* CuAuScMg [No. 216]: r2SCAN meta-GGA EPC constant λ 0.424, average distance an electron travels between collisions at 300 K 6.743 nm
* RhIrRuW [No. 47], lattice parameters set to WRuIrCo values: r2SCAN meta-GGA EPC constant λ 0.250, average distance an electron travels between collisions at 300 K 16.95 nm